Simulation summary

We ran r2SCAN on LiPd3H2 (space group Pmm2) and found that its average volume per atom is 10.5 Å^3/atom.
We ran PBEsol on Zr3V2Si3 (space group P63/mcm) and found that its calculated band gap is 0.00 eV.
When Sc3AuBe3Si2 (space group P-62m, no. 189) is calculated with r2SCAN, the r2SCAN resistivity of a square wire of width 8 nm at 300 K is 23.0 μΩ-cm.
When TcBe2 (space group Fd-3m) is calculated with r2SCAN, the magnetization M is 0.00 μB per atom.
When Ti(SCN)2Cl2 (space group P-1) is calculated with r2SCAN+rVV10 (remark: without LO-TO splitting), the highest phonon wavenumber at q = 0 (without LO–TO splitting) is 2077 cm-1.
We ran PBEsol on ThIrSn (space group P-62m) and found that its resistivity ρ at 300 K is 37.5 μΩ-cm.
When Cs2BaAsH (space group P4mm) (element: Ba) is calculated with PET-MAD, harmonic (on a structure that the potential relaxed and DFT didn't), the lowest Γ-point optical phonon frequency from a machine-learned potential (negative if imaginary) is 21 cm-1, the ω_max(Γ) (MLIP, no LO-TO splitting) is 921 cm-1, the lowest phonon frequency at cell-doubling wavevectors from a machine-learning potential (negative if imaginary) is -42 cm-1, the largest imaginary phonon frequency from a machine-learning potential (given as negative, 0 if none) is -42 cm-1 and the MLIP maximum phonon frequency is 961 cm-1.
When MgPdSn (space group Pnma, no. 62) is calculated with r2SCAN, from the optical spectrum, the intraband plasma frequency is 5.17 eV.
When Cd(SCN)2 (space group C2/m) is calculated with r2SCAN+D4, the average volume per atom is 19.0 Å^3/atom.
We ran r2SCAN+rVV10 on NaScSe2 (space group P3m1, no. 156) and found that its formation energy per atom is -1.75 eV per atom.
We ran r2SCAN on BaSnO2 (space group C2/c, no. 15) and found that its average volume per atom is 19.2 Å^3/atom.
We ran r2SCAN+rVV10, averaged at 300 K on RbAg3Te2 (space group C2/m, no. 12) and found that its mean hole effective mass mh* is 0.51 m₀.